Calculated properties

HZO (space group Cmmm), point defect $\mathrm{Fe_{Hf}}$, growth conditions most conducive to defect formation
functional: r2SCAN with HSE06 band edges
formation energy with the Fermi level at midgap: 0.28 eV

cubic Sr$_6$SnO$_8$ (space group Fm-3m), point defect $\mathrm{Sn_{Sr}}$, growth conditions most conducive to defect formation
functional: r2SCAN with HSE06 band edges
remark: further charges may be stable
formation energy with the Fermi level at midgap: 0.08 eV

ferroelectric orthorhombic hafnium oxide, vanadium-for-Hf substitution, growth conditions most conducive to defect formation
functional: r2SCAN with HSE06 band edges
remark: further charges may be stable
formation energy with the Fermi level at midgap: 0.66 eV

monoclinic YSc$_3$O$_6$ (space group P2$_1$/m), point defect $\mathrm{Co_{Sc}}$, Wyckoff site 2e at 0.17, 0.25, 0.59, growth conditions giving the lowest defect formation energy
functional: r2SCAN with HSE06 band edges
formation energy with the Fermi level at midgap: 0.73 eV

cubic Zn$_3$BeSe$_4$ (space group P-43m), point defect $\mathrm{Zn_{i}}$, growth conditions most conducive to defect formation
functional: r2SCAN with HSE06 band edges
formation energy with the Fermi level at midgap: 2.12 eV

AlVO4 (space group C2/m), Si on Al's site, in the growth that favours it most
functional: r2SCAN with HSE06 band edges
remark: further charges may be stable
formation energy with the Fermi level at midgap: -0.14 eV

rock-salt YN (space group Fm-3m), O on N's site, in the growth that favours it most
functional: r2SCAN with HSE06 band edges
remark: further charges may be stable; Its formation energy is below zero at every Fermi level, so either the crystal takes up this defect in bulk, or a competing phase that would limit it isn't listed
formation energy with the Fermi level at midgap: -1.13 eV

BaHfF6 (space group Cmme), La on Ba's site, in the growth that favours it most
functional: r2SCAN with HSE06 band edges
remark: further charges may be stable
formation energy with the Fermi level at midgap: -1.41 eV

monoclinic Bi$_6$HfO$_8$(PO$_4$)$_2$ (space group C2), point defect $\mathrm{Hf_{Bi}}$, 4c site (0.17, 0.5, 0.68), most favorable growth conditions for this defect
functional: r2SCAN with HSE06 band edges
remark: further charges may be stable
formation energy with the Fermi level at midgap: 0.66 eV

monoclinic Bi$_{14}$Mo$_5$O$_{36}$ (space group C2), point defect $\mathrm{Nb_{Mo}}$, 4c site (0.16, 0.52, 0.9), most favorable growth conditions for this defect
functional: r2SCAN with HSE06 band edges
remark: further charges may be stable
formation energy with the Fermi level at midgap: 0.18 eV

Ruddlesden-Popper barium orthostannate (space group I4/mmm), point defect $\mathrm{Ba_{i}}$, growth conditions most conducive to defect formation
functional: r2SCAN with HSE06 band edges
remark: further charges may be stable
formation energy with the Fermi level at midgap: 3.33 eV

diopside-type CaMgGe$_2$O$_6$, point defect $\mathrm{Sb_{Ge}}$, growth conditions most conducive to defect formation
functional: r2SCAN with HSE06 band edges
formation energy with the Fermi level at midgap: 1.29 eV

perovskite KMgF3 (space group Pm-3m), K on Mg's site, in the growth that favours it most
functional: r2SCAN with HSE06 band edges
remark: further charges may be stable
formation energy with the Fermi level at midgap: 0.34 eV

triclinic BaY$_2$Si$_2$O$_7$F$_2$ (space group P-1), point defect $\mathrm{Gd_{Y}}$, most favourable growth environment for this defect, position 2i, (x, y, z) = (0.32, 0.19, 0.96)
functional: r2SCAN with HSE06 band edges
formation energy with the Fermi level at midgap: -0.04 eV

corundum (alumina), point defect $\mathrm{Ti_{Al}}$, growth conditions most conducive to defect formation
functional: r2SCAN with HSE06 band edges
formation energy with the Fermi level at midgap: 0.56 eV

orthorhombic potassium germanyl phosphate (space group Pna2$_1$), vanadium-for-Ge substitution, Wyckoff position 4a at (0.13, 0.5, 0.56), chemical potentials most favourable to the defect
functional: r2SCAN with HSE06 band edges
remark: further charges may be stable
formation energy with the Fermi level at midgap: -0.02 eV

tetragonal Hf$_3$ZrO$_8$ (space group I-42m), point defect $\mathrm{Nb_{Zr}}$, growth conditions most conducive to defect formation
functional: r2SCAN with HSE06 band edges
formation energy with the Fermi level at midgap: -0.63 eV

cubic Ca$_6$HfO$_8$ (space group Fm-3m), point defect $\mathrm{Al_{Hf}}$, growth conditions most conducive to defect formation
functional: r2SCAN with HSE06 band edges
formation energy with the Fermi level at midgap: 0.47 eV

Al3N4Y (space group Cm), manganese substituting for yttrium, at the chemical potential limit most favorable to the defect
functional: r2SCAN with HSE06 band edges
remark: Its formation energy is below zero at every Fermi level, so either the crystal takes up this defect in bulk, or a competing phase that would limit it isn't listed
formation energy with the Fermi level at midgap: -0.99 eV

LuBiO3 (space group C2/c), Sn on Bi's site, in the growth that favours it most
functional: r2SCAN with HSE06 band edges
formation energy with the Fermi level at midgap: 1.42 eV

tetragonal MnAlSi (space group I4mm), point defect $\mathrm{P_{Si}}$, growth conditions most conducive to defect formation
functional: r2SCAN with HSE06 band edges
remark: further charges may be stable
formation energy with the Fermi level at midgap: 1.11 eV

orthorhombic MgZn$_3$O$_4$ (space group Pmn2$_1$), point defect $\mathrm{H_{i}}$, growth conditions most conducive to defect formation
functional: r2SCAN with HSE06 band edges
formation energy with the Fermi level at midgap: 0.59 eV

9R-barium metasilicate, point defect $\mathrm{K_{Ba}}$, 6c site (0, 0, 0.21), most favorable growth conditions for this defect
functional: r2SCAN with HSE06 band edges
remark: further charges may be stable
formation energy with the Fermi level at midgap: -0.57 eV

rhombohedral Sc$_6$WO$_{12}$ (space group R-3), point defect $\mathrm{Sc_{i}}$, growth conditions most conducive to defect formation
functional: r2SCAN with HSE06 band edges
remark: further charges may be stable
formation energy with the Fermi level at midgap: 0.39 eV

MgMoN2 (space group P63/mmc), Nb on Mo's site, in the growth that favours it most
functional: r2SCAN with HSE06 band edges
formation energy with the Fermi level at midgap: -0.60 eV

tetragonal ScGeSbO$_6$ (space group P4$_2$nm), point defect $\mathrm{Mg_{Sc}}$, growth conditions most conducive to defect formation
functional: r2SCAN with HSE06 band edges
remark: further charges may be stable
formation energy with the Fermi level at midgap: 0.61 eV

orthorhombic Ba$_3$Al$_2$F$_{12}$ (space group Pnnm), point defect $\mathrm{Ti_{Al}}$, growth conditions most conducive to defect formation
functional: r2SCAN with HSE06 band edges
formation energy with the Fermi level at midgap: 0.09 eV

rhombohedral Li$_7$TaO$_6$ (space group R3), point defect $\mathrm{Cl_{O}}$, 9b site (0.06, 0.35, 0.93), under growth conditions most favorable to the defect
functional: r2SCAN with HSE06 band edges
remark: further charges may be stable
formation energy with the Fermi level at midgap: 0.83 eV

Sc2WO6 (space group P42/mnm), Nb on W's site, in the growth that favours it most
functional: r2SCAN with HSE06 band edges
remark: further charges may be stable
formation energy with the Fermi level at midgap: 0.53 eV

monoclinic Sr$_2$In$_2$O$_5$ (space group C2/m), point defect $\mathrm{In_{Sr}}$, growth conditions most conducive to defect formation
functional: r2SCAN with HSE06 band edges
remark: further charges may be stable
formation energy with the Fermi level at midgap: -0.11 eV

monoclinic Hf$_3$O$_3$N$_2$ (space group Cm), point defect $\mathrm{Cl_{O}}$, Wyckoff position 2a at (0.81, 0, 0.32), chemical potentials most favourable to the defect
functional: r2SCAN with HSE06 band edges
formation energy with the Fermi level at midgap: 1.23 eV

Sc2(CN2)3 (space group R-3c), Al on Sc's site, in equilibrium with the phases into which the crystal would decompose
functional: r2SCAN with HSE06 band edges
formation energy with the Fermi level at midgap: 1.07 eV